DFT results

- HfPd14Ag in P4/mmm, no. 123, neutral vacancy on the palladium sublattice (V_Pd) (site 5 of 5), supercell of 32 atoms: r2SCAN-L N(E) within ~0.4 eV of E_F 1.091 states/eV per atom
- MgZrSn(100) slab in P4/nmm, no. 129, 10.2-Å-thick slab: DFT-PBEsol surface energy per unit area 1.37 J/m2
- YSc2Hf3N6 in C2/m, no. 12: DFT-PBEsol N(E) within ~0.4 eV of E_F 0.233 states/eV per atom
- NaTaN2 in I-42d, no. 122, neutral tantalum interstitial (Ta_i), supercell of 32 atoms: optB86b-vdW (remark: doubtful: the moment doesn't fit the electron count, so bands are partly filled on this k-mesh) net magnetic moment of the simulation cell (spin only) 0.629 Bohr magnetons, max. atomic spin moment m_s 0.108 Bohr magnetons
- Au3In4Sn2 in I-4m2, no. 119, neutral carbon interstitial defect (C_i), 45 atoms per supercell, pure elements as reference: DFT-HSE06 (remark: doubtful: it includes the strain energy of another functional's geometry) formation energy 4.13 eV
- InTe in R-3m, sheet, 3 layers: vdW-DF2 cleaving energy 0.21 J/m2
- Zr2TiSi2 in P4/mbm, Sc substituting for Ti, 1 in 6: DFT-HSE06 substitutional energy 0.13 eV
- Ba2Au2Sn(100) slab in Immm, no. 71, 9.5-Å-thick slab: BEEF-vdW (remark: doubtful: it includes the strain energy of another functional's geometry) surface energy per unit area 0.56 J/m2
- Sc2Se(10-11) slab in P63/mmc, no. 194, 8.9-Å-thick slab: DFT-r2SCAN surface energy per unit area 0.96 J/m2
- TlCrO2Cl2 in Pmm2, no. 25, ultrathin sheet, layer number N = 1: DFT-r2SCAN max. atomic spin moment m_s 2.918 Bohr magnetons
- GeTe in R-3m, sheet, 4 layers: DFT (LDA) (remark: doubtful) work function φ 4.38 eV; vs experimental value: GeTe (R3m): work function = 4.8 eV (2e+20 carriers per cm³, p-type, from Al-Al2O3-GeTe junction, tunnelling)
- MnPS3 in C2/m, no. 12, tin-for-manganese substitution (Sn_Mn), 1 out of 6: DFT-r2SCAN net magnetic moment of the simulation cell (spin only) 5 Bohr magnetons, max. atomic spin moment m_s 4.405 Bohr magnetons
- MnCo4Al5 in P4/mmm, (110) surface, 8.0 Å film: DFT-r2SCAN N(E) within ~0.2 eV of E_F 0.408 states/eV per atom, degree of spin polarisation around E_F -16.86 %, max. atomic spin moment m_s 3.830 Bohr magnetons
- Pd5AgSn3 in P63/mcm, no. 193, neutral vacancy on the tin sublattice (V_Sn), 36 atoms per supercell, pure elements as reference: PET-OMAD-S (machine-learned potential) formation energy 1.50 eV
- TaW4Ge2Si8 in I4/mmm, no. 139, gallium-for-germanium substitution (Ga_Ge), Ga doping level: 12.5%: SG4 N(E) within ~0.4 eV of E_F 0.188 states/eV per atom
- Mg2BiO4 in I41/amd, no. 141, neutral vacancy on the bismuth sublattice (V_Bi), 28 atoms per supercell, pure elements as reference: r2SCAN+SOC (remark: doubtful: it includes the strain energy of another functional's geometry) formation energy 6.94 eV
- In4Se3S in Imm2, no. 44, arsenic-for-selenium substitution (As_Se) (site 1 of 3), 1 out of 12: DFT (LDA) theoretical highest occupied to lowest unoccupied eigenvalue gap 0.000 eV
- CaZnAsCl, S substituting for Cl in a sheet, 1 in 8: DFT-PBEsol (remark: doubtful: the moment doesn't fit the electron count, so bands are partly filled on this k-mesh) net magnetic moment of the simulation cell (spin only) 0.549 Bohr magnetons, max. atomic spin moment m_s 0.050 Bohr magnetons
- AuZn5 in P21/m, (100) surface, 7.7 Å film: optB88-vdW work function φ 3.70 eV
- akimotoite (MgSiO3) in R-3, In substituting for Si, 1 in 8: PBE0 theoretical largest energy gap near the Fermi level 6.388 eV, theoretical highest occupied to lowest unoccupied eigenvalue gap 0.000 eV, net magnetic moment of the simulation cell (spin only) 1 Bohr magnetons, max. atomic spin moment m_s 0.101 Bohr magnetons; vs experimental value: undoped MgSiO3 (enstatite, Pbca): band gap = 8.8 eV (300 K, normal-incidence specular reflectance)
- Ca3Au4Sn in R-3m, no. 166: DFT-r2SCAN N(E) within ~0.4 eV of E_F 0.374 states/eV per atom
- La6PtZn5(010) slab in Cmmm, no. 65, 7.8-Å-thick slab: DFT-HSE06 theoretical band gap E_g 0.00 eV
- InGaP2 in R3m, no. 160, sulfur-for-phosphorus substitution (S_P) (site 6 of 8), S doping level: 12.5%: AM05 theoretical highest occupied to lowest unoccupied eigenvalue gap 0.000 eV
- La3IrAu in Cmcm, no. 63: SevenNet-0 (machine-learned potential) (remark: without LO-TO splitting) highest optical phonon frequency at Γ 137 cm^-1